Computed values

crystal	case	method	remark	result
P-4m2 AlInP<sub>2</sub>(100) [zincblende (110)] grown on Cm AlGa<sub>3</sub>N<sub>4</sub>(010) [wurtzite (11-20)]	-	r²SCAN+rVV10	-	W<sub>sep</sub> 1.58 J/m2; smallest cross-interface atomic separation 1.80 Å; interface dipole potential step ΔV 0.62 eV
nickel monoaluminide (110) coating on rock salt-type potassium chloride (110)	-	r²SCAN+rVV10 with HSE06 band edges	-	n-type Schottky barrier 3.07 eV
HfPt<sub>3</sub>/zinc oxide (0001) interface	-	DFT-r2SCAN	-	energy per unit interface area 0.87 J/m2
crystalline Ru<sub>3</sub>Pd on top of amorphous alumina, with 7 interfacial O atoms per nm²	-	r²SCAN with HSE06 band edges	a learned potential made the glass; doubtful	p-type Schottky barrier 2.404 eV
F-43m zinc sulfide (110) grown on Pm-3m Ca<sub>3</sub>PN(110)	-	r²SCAN+rVV10	-	W<sub>sep</sub> 1.67 J/m2; smallest cross-interface atomic separation 1.86 Å; interface dipole potential step ΔV 3.08 eV
rhenium trioxide/gallium phosphide (001) interface	-	r²SCAN with HSE06 band edges	this method failed its lab check	n-type Schottky barrier 1.30 eV; p-type Schottky barrier 0.94 eV
I4/mmm protactinium(110) grown on P-6m2 indium monoselenide (0001)	-	r²SCAN+rVV10	-	smallest cross-interface atomic separation 2.82 Å; interface dipole potential step ΔV -1.71 eV
Cmcm vanadium monoboride (010) grown on P4/nmm tin monoxide (001)	-	r²SCAN+rVV10	this method failed a lab check: work of separation	W<sub>sep</sub> 1.63 J/m2
BaZr<sub>0.5</sub>Ge<sub>0.5</sub>O<sub>3</sub>–barium titanate heterointerface grown on KTaO<sub>3</sub>(001)	-	a dielectric-dependent hybrid + SOC	this method failed a lab check: barrier for electrons	conduction-band offset (BaTiO<sub>3</sub> minus BaZr<sub>0.5</sub>Ge<sub>0.5</sub>O<sub>3</sub>) -2.427 eV
I4/m Ga2Te5(100) on P-3m1 CaMg2Sb2(0001)	-	r²SCAN+rVV10	-	W<sub>sep</sub> 0.35 J/m2; smallest cross-interface atomic separation 2.89 Å; interface dipole potential step ΔV 0.54 eV
Fm-3m thorium mononitride (100) grown on Fm-3m yttrium dodecaboride (100)	-	r²SCAN+rVV10	-	W<sub>sep</sub> 3.82 J/m2; smallest cross-interface atomic separation 1.55 Å; Φ(ThN) − Φ(YB<sub>12</sub>) -2.56 eV
F-43m ScPtSb(100) on Fd-3m Ge(100)	-	r²SCAN+rVV10	-	W<sub>sep</sub> 1.61 J/m2; smallest cross-interface atomic separation 2.42 Å; interface dipole potential step ΔV -0.36 eV
Tl in Au at 450 K	-	DFT-r2SCAN	-	free energy of solute segregation to grain boundaries -0.469 eV; ΔE<sub>seg</sub> (deepest site) -0.547 eV; volume change per solute atom 6.895 Å^3
crystalline NbPt on top of amorphous hafnium oxide	-	r²SCAN with HSE06 band edges	a learned potential made the glass; doubtful	p-type Schottky barrier 3.728 eV
Fd-3m germanium(110) grown on R-3c iridium trifluoride (10-14)	-	r²SCAN+rVV10 with HSE06 band edges	-	valence-band offset (Ge minus IrF<sub>3</sub>) 0.78 eV; conduction-band offset (Ge minus IrF<sub>3</sub>) -1.78 eV
germanium–MgSSe (Se content 6.25%) heterointerface grown on Ge(110)	-	HSE06 + SOC	this method failed a lab check: barrier for electrons	conduction-band offset (MgS<sub>0.9375</sub>Se<sub>0.0625</sub> minus Ge) 0.475 eV
copper(001) coating on niobium monoxide-type niobium monoxide (110)	-	r²SCAN+rVV10	-	W<sub>sep</sub> 2.66 J/m2; metal–substrate work of adhesion W<sub>a</sub> (not exceeding 2σ_metal) 2.66 J/m2; equilibrium wetting angle θ<sub>eq</sub> 71 degrees; interfacial separation 1.91 Å
Ti2AlC on AlN(0001)	-	r²SCAN with HSE06 band edges	this method failed its lab check	n-type Schottky barrier 3.16 eV; p-type Schottky barrier 2.45 eV
Fm-3m cobalt(100) grown on Fm-3m Co<sub>2</sub>FeGa(100)	-	r²SCAN+rVV10	-	W<sub>sep</sub> 4.29 J/m2; smallest cross-interface atomic separation 2.21 Å; Φ(Co) − Φ(Co<sub>2</sub>FeGa) 0.20 eV
Ca on BAs(001)	-	DFT-r2SCAN	-	energy per unit interface area -2.12 J/m2
P3<sub>1</sub>21 tellurium(10-10) grown on Pnma germanium selenide (100)	-	r²SCAN+rVV10 with HSE06 band edges	-	valence-band offset (Te minus GeSe) 0.34 eV; conduction-band offset (Te minus GeSe) -0.58 eV
P2<sub>1</sub>/m molybdenum ditelluride (001) contact to Imma silicon triboride (010)	-	r²SCAN+rVV10 with HSE06 band edges	this method failed a lab check: a barrier's change between two metals on one substrate	n-type Schottky barrier 0.63 eV; p-type Schottky barrier 1.56 eV
gold(111) coating on litharge-type lead(II) oxide (001)	-	r²SCAN+rVV10	this method failed a lab check: a work of adhesion's change between two substrates	W<sub>sep</sub> 0.66 J/m2; metal–substrate work of adhesion W<sub>a</sub> (not exceeding 2σ_metal) 0.66 J/m2; equilibrium wetting angle θ<sub>eq</sub> 117 degrees
Ni<sub>2</sub>Ga<sub>3</sub>/diamond(111) interface	-	r²SCAN with HSE06 band edges	this method failed its lab check	n-type Schottky barrier 4.30 eV; p-type Schottky barrier 1.00 eV
MoSTe/tungsten sulfoselenide bilayer	-	r²SCAN+rVV10	-	adhesion energy 18.01 meV Å⁻²; interlayer spacing 3.639 Å; potential step due to the interface dipole -0.117 eV
Fm-3m thorium mononitride (100) grown on P-31m ditantalum nitride (10-10)	-	r²SCAN+rVV10	-	W<sub>sep</sub> 4.60 J/m2; smallest cross-interface atomic separation 2.16 Å; Φ(ThN) − Φ(Ta<sub>2</sub>N) -1.78 eV
PtSi(110) contact on Si<sub>0.5</sub>Ge<sub>0.5</sub>(111) with P at the Ge or Si site of the interface	areal density 1.25 × 10¹⁴ cm⁻²	DFT-HSE06	the Fermi level reaches a band edge; a lone dopant may differ; an idealized interface; the same calculation in r2SCAN failed its lab check	change in n-type Schottky barrier height (doped − undoped) -0.07 eV
palladium monosilicide/silicon(111) interface, with N segregation	-	DFT-r2SCAN	-	energy per unit interface area 0.83 J/m2
Fd-3m lanthanum zirconate (110) grown on F-43m gallium arsenide (110)	-	r²SCAN+rVV10 with HSE06 band edges	-	valence-band offset (La<sub>2</sub>Zr<sub>2</sub>O<sub>7</sub> minus GaAs) -3.31 eV; conduction-band offset (La<sub>2</sub>Zr<sub>2</sub>O<sub>7</sub> minus GaAs) 0.93 eV
Sc solute in hcp Co at 850 K	-	DFT-r2SCAN	-	free energy of solute segregation to grain boundaries -0.581 eV; ΔE<sub>seg</sub> (deepest site) -0.637 eV; volume change per solute atom 8.650 Å^3
PdSn<sub>3</sub>/silicon(110) interface	-	r²SCAN with HSE06 band edges	this method failed its lab check	n-type Schottky barrier 0.70 eV; p-type Schottky barrier 0.41 eV
rhodium(001) coating on lithium niobate-type lithium niobate (11−20)	-	r²SCAN+rVV10 with HSE06 band edges	-	n-type Schottky barrier 1.32 eV